First-principles data

Task: estimate the MS-PBEl result for YPt2Al [P63/mmc].
Answer: theoretical band gap 0.00 eV

Q: What does DD-r2SCANH give for monoclinic C3H5N3O4 [Cc] (under 6 GPa)?
A: The theoretical band gap is 6.18 eV.